DFT results

Formula	System	Method	Remark	Result
vacant O site near the boundary between non-crystalline Al2O3 and non-crystalline InGaZnO4	interface 2, depth 3.1 Å into a-Al2O3, 3 aluminum neighbors	HSE	one site in one model; one charge is only metastable; not converged with the cell's size; a lower structure may be missing; this method missed its lab check	ε(+2/0) − E_VBM, a-Al2O3 3.63 eV; thermodynamic transition level (+2/0), energy below the conduction band minimum of amorphous Al2O3 1.81 eV
vacant O site near the boundary between non-crystalline Al2O3 and non-crystalline SiO2	interface 2, depth 0.1 Å into a-SiO2, CN(Al) = 1, CN(Si) = 1	HISS	one site in one model; a nearby site is lower; a lower state of another sort isn't counted; includes a wider rearrangement of the stack; not converged with the cell's size; the same calculation in HSE06 missed its lab check	ε(+2/0) − E_VBM, a-Al2O3 2.38 eV
vacant O site near the boundary between non-crystalline HfO2 and non-crystalline Al2O3	interface 2, depth 5.2 Å into a-HfO2, 4 hafnium neighbors	HSE	one site in one model; the glass itself may hold the carrier; this method missed its lab check	ε(-1/-2) − E_VBM, a-Al2O3 4.92 eV; thermodynamic transition level (-1/-2), energy below the conduction band minimum of amorphous Al2O3 0.52 eV
nitrogen vacancy near the Al2O3/GaN(0001) interface	1.5 Å inside GaN from its Ga-polar (0001) interface with Al2O3 (interface 1), bonded to 4 Ga	HSE	one site in one model; one charge is only metastable; the defect moves or rebonds away from this site; includes a wider rearrangement of the stack; this method missed its lab check	ε(+1/-1) − E_VBM, a-Al2O3 3.73 eV; thermodynamic transition level (+1/-1), energy below the conduction band minimum of amorphous Al2O3 1.70 eV